DFT results

In experiments on NiSi2 (Fm-3m), the formation enthalpy is -94.2 kJ/mol (298 K). r2SCAN meta-GGA predicts that NiSi2 (Fm-3m) has a heat of formation of -0.4 eV/atom. r2SCAN+SOC gives In3P2Sb (#115) a heat of formation of -0.3 eV/atom.